compound	system	functional	remark	result
interstitial O near the interface of amorphous ZrO2 on amorphous Al2O3	5.3 Å into the amorphous ZrO2 from interface 1, bonded to 3 Zr at charge +2, bonded to 3 Zr at charge -2	TASK	one site in one model; a metastable level in HSE06; the glass itself may hold the carrier; its depth differs with its charge; the same calculation in HSE06 missed its lab check	transition level above valence band of amorphous ZrO2 (+1/0) 0.09 eV
O-deficient site (V_O) with added H close to the a-ZrO2/a-SiO2 interface	1.2 Å into the a-ZrO2 from interface 1	DFT (r2SCAN)	one site in one model; one charge is only metastable; the passivant doesn't stay bonded at the defect; includes a wider rearrangement of the stack; an unsure charge correction; its depth differs with its charge; the same calculation in HSE06 missed its lab check	transition level above valence band of amorphous ZrO2 (+3/+2) 4.29 eV